We ran rev-vdW-DF2 on solid Os(cod)(C6H4F2) (C6H4F2 has SMILES Fc1ccc(F)cc1) (hypothetical molecular crystal, packing as in the Ru analogue, space group P212121, 4 formula units per primitive cell) and found that its mean distance between bonded osmium and carbon atoms is 2.214 Å, its shortest intermolecular C···H distance is 2.59 Å, its shortest intermolecular F···H distance is 2.36 Å and its nearest H–H distance between neighbouring molecules is 2.11 Å.